one-shot HSE06 on r2SCAN+rVV10 orbitals and geometries gives the 4-cation-layer unsupported (101) slab of anatase TiO₂ (space group I41/amd) (double-sided adsorption, 2 HCl per side per (2×1) cell of 39 Å²) (remark: not checked against measurements; these methods wrongly put other TiO2 phases below rutile) an E_rel (refs. bulk P42/mnm rutile and free HCl, 0 K) of -164.9 meV per cation and a relative energy of the corresponding bulk phase (bulk rutile, P42/mnm, taken as zero) of -90.5 meV per cation.